Simulation summary

At the DFT (LDA) level, an In dopant on an Y site in tetragonal YZrN2 (P4/mmm) (substitution level 1/8) (remark: doubtful: it includes the strain energy of another functional's geometry) shows an energy of substitution of 4.85 eV.
At the PET-OMAD-S (machine-learned potential) level, a Zr dopant on a Ca site in infinite-layer CaCuO2 (substitution level 1/8) shows an energy of substitution of -2.05 eV.
According to DFT-HSE06, a Pt dopant on a Pd site in pyrite-type palladium dinitride (substitution level 1/16) (remark: doubtful) has an energy of substitution of 1.15 eV.
At the DFT-r2SCAN level, a Cd dopant on a Tl site in monoclinic K2TlInO4 (P2/m) (substitution level 1/6) shows an energy of substitution of 0.50 eV.
According to DFT-r2SCAN, a Nb dopant on a Ru site in orthorhombic RuAl2 (Fddd) (substitution level 1/8) has an energy of substitution of 2.98 eV.
At the DFT-r2SCAN level, a La dopant on a Gd site (6-fold site) in rhombohedral Gd7RuI12 (R-3) (substitution level 1/14) shows an energy of substitution of -0.36 eV.
According to DFT (LDA), Ba substituting for Cs in CsRb3Cu2P2 (Pm) (1 in 4) (remark: doubtful: it includes the strain energy of another functional's geometry) has an energy of substitution of -0.11 eV.
According to DFT (LDA), an Al dopant on a Sn site in triclinic Sn2GeTe4 (P-1) (substitution level 1/10) (remark: doubtful: it includes the strain energy of another functional's geometry) has an energy of substitution of -0.38 eV.
According to rVV10, an I dopant on a S site in trigonal ZrSn2S6 (P-31m) (substitution level 1/18) has an energy of substitution of -0.35 eV.
According to DFT-PBEsol, a Bi dopant on a Ga site in cubic Mn2CoGa (F-43m) (substitution level 1/8) (remark: doubtful) has an energy of substitution of 2.70 eV.
According to DFT-PBEsol, an Al dopant on a Ga site in tetragonal Sc2ZnGa (P4/mmm) (substitution level 1/8) has an energy of substitution of 0.42 eV.
According to DFT-r2SCAN, Al substituting for Ge in Heusler FeCo2Ge (Fm-3m) (1 in 8) has an energy of substitution of -1.04 eV.
According to BEEF-vdW, a W dopant on a Bi site in rhombohedral La8Bi3Te4Se (R-3m) (substitution level 1/6) (remark: doubtful: it includes the strain energy of another functional's geometry) has an energy of substitution of 4.44 eV.
At the DFT-PBEsol level, a Pb dopant on a Cd site in tetragonal ordered Cd0.5Hg0.5Te (I-42d) (substitution level 1/8) (remark: doubtful) shows an energy of substitution of 0.75 eV.
According to DFT-HSE06, a Sn dopant on a Si site (site 1 of 2) in trigonal Nb3WSi2C6 (P3m1) (substitution level 1/6) has an energy of substitution of 1.28 eV.
At the r2SCAN-L level, Lu substituting for Sb (site 1 of 3) in hexagonal Sb2Te (P-3m1) (1 in 24) (remark: doubtful: it includes the strain energy of another functional's geometry) shows an energy of substitution of -1.27 eV.